Computed values

| Crystal | Case | Functional | Remark | Result |
|---|---|---|---|---|
| hydrogenated amorphous silicon, with 10% H (modelled as H12Si108) | one Kr atom, at one cell's lowest site, centred 2.16 Å from the nearest atom of the undisturbed glass, closest contact Kr to H 2.54 Å, at rest | r²SCAN+rVV10 | a learned potential made the glass | QTAIM charge of Kr -0.03 e; maximum atomic displacement of the glass 0.38 Å; glass strain energy 0.16 eV |
| amorphous Zr2Al2O7 | one Kr atom, at one cell's bottleneck, centred 0.89 Å from the nearest atom of the undisturbed glass, closest contact Kr to O 2.59 Å, at the transition state | r²SCAN+rVV10 | a learned potential made the glass; bonds of the glass change; the gas only turns or shifts at the saddle; a lower path may be missing | QTAIM charge of Kr 0.02 e; maximum atomic displacement of the glass 1.79 Å; glass strain energy 4.55 eV; strain energy remaining after removal of the gas 1.14 eV |